Computed values

rev-vdW-DF2//r2SCAN+rVV10 gives the removal of one surface atom as Ru(g) on O/Ru(0001) with 7.9 O atoms nm⁻² adsorbed on the originally clean surface (0.76 nm² cell) (remark: not checked against measurements; an upper bound) an energy of removal at the most favourable site found, using surface ligands where any are needed of 8.42 eV. GGA-PBEsol gives Si segregant at the Ti-terminated Ru(0001)/TiN(111) coincidence interface (one solute atom per 1.01 nm², matched at 16:13 surface cells, rotated by 13.9°, TiN strained by 0.3% and 0.3%) (remark: the same calculation in r2SCAN missed its lab check; an idealized interface, with no sites tried inside the TiN; the conductor would break within itself first) a Rice-Wang change in work of separation per solute atom, solute on the Ru fracture surface (negative if embrittling) of -0.54 eV. ωB97M-V//ωB97X-D3(BJ) predicts that the gas-phase dissociative electron attachment e⁻ + PHMe2 → PHMe + CH3⁻ (remark: not checked against measurements) has a thermodynamic energy threshold E_thr at 0 K of 3.06 eV. r²SCAN gives interstitial nitrogen in beta-silicon nitride (charge -1, on the N site with 3 Si at 1.73 to 1.74 Å) a Bader charge on a single N atom at 2.5 Å from the defect centre of -2.29 e, a Bader charge on a single Si atom at 2.6 Å from the defect centre of 3.08 e, a ⟨q_Bader⟩ over 3 N atoms at 2.7 Å from the defect centre of -2.31 e, a Bader charge on a single N atom at 2.8 Å from the defect centre of -2.31 e, a Bader charge on a single Si atom at 2.9 Å from the defect centre of 3.08 e and a Bader charge on a single N atom at 3.0 Å from the defect centre of -2.30 e. rev-vdW-DF2 gives CO on Rh(111) with 6.0 preadsorbed O atoms per nm² (1.01 nm² cell) a d_min(C–Rh), adsorbate C to surface Rh of 1.84 Å and an intra-adsorbate C–O bond length of 1.15 Å. PBEsol + non-self-consistent spin-orbit coupling on rescaled r2SCAN geometries predicts that RhAl (rhodium aluminide) (Pm-3m) (remark: not checked against measurements) has a bulk ballistic conductance per unit area along [110] at room temperature of 0.422 ×10¹⁵ S/m². PBE0-D3(BJ)//ωB97X-D3(BJ) gives the gas-phase dissociation AuMe(N2) → Au(N2) + CH3 (remark: not checked against measurements; a ligand is only loosely held, with no true bond) a 0 K bond dissociation energy of 3.20 eV. RPBE//rev-vdW-DF2 predicts that ZnCl2 on the (111) surface of nickel (remark: the same calculation in rev-vdW-DF2 missed its lab check on binding energies; some starts fell apart, so it may be short-lived) has an adsorption free energy in the harmonic approximation at 200 °C and 10 Pa of 0.59 eV, an adsorption free energy in the harmonic approximation at 300 °C and 10 Pa of 0.82 eV and an adsorption free energy in the harmonic approximation at 400 °C and 10 Pa of 1.04 eV. r2SCAN+rVV10 gives MoO2Cl2 adsorbed on a full inhibitor layer of (dimethylamino)trimethylsilane (bound by SiMe3(NMe2) + H* → SiC3H9* + C2H7N; 3.4 per nm²) on a-InGaZnO4 slab with 6.9 surface OH per nm² (1.16 nm² cell) (remark: one patch of a glass that a learned potential made; the slab has a lower form) a nearest-neighbor distance from the molecule's O to inhibitor H of 2.50 Å, a height of the precursor Mo atom above the topmost heavy atom of the undisturbed layer of 2.5 Å and a Q_Bader(adsorbate) of -0.02 e. optB88-vdW//rev-vdW-DF2 gives OH on Mo(110) with 15.2 preadsorbed O atoms per nm² (1.12 nm² cell) (remark: the same calculation in rev-vdW-DF2 missed its lab check on clean surfaces; the surface itself rearranges) a ΔE_form (ref. H2O(g) and H2(g)) of -0.23 eV and an adsorption energy difference from the bare surface (positive if weaker) of 1.24 eV. transition-state theory on optB88-vdW//r2SCAN+rVV10 predicts that the reaction [C5H4N]* + Mo(PhEt)2 → [C5H4N]Mo(PhEt)* + PhEt (Mo(PhEt)2 = bis(ethylbenzene)molybdenum) at a full inhibitor layer of pyridine (bound by pyridine → C5H4N* + ½ H2; 4.5 per nm²), less one molecule per cell, on bare TiN(100) slab (1.78 nm² cell, gas at 10 Pa) (remark: not checked against measurements; from a constrained structure, not a true saddle; with estimated vibrations) has a base-10 logarithm of the unimolecular rate constant from the adsorbed state in s⁻¹ at 250 °C of -10.7. HSE06 on r2SCAN geometries gives a Ga atom (bonded to 4 O; 3.67 Å from the defect) at an O vacancy (charge +2; the missing O was bonded to 1 Ga and 3 Zn; nearest metals Zn at 2.1 Å, Zn at 2.4 Å, Ga at 2.5 Å, Ga at 2.9 Å and Zn at 3.2 Å) in amorphous 1:3:6 indium-gallium-zinc oxide (remark: such values missed their lab check; a learned potential made the glass; the structure isn't a minimum in HSE06; includes a lasting rearrangement of the glass) a NQCC C_Q for Ga-71 of -22.2 MHz.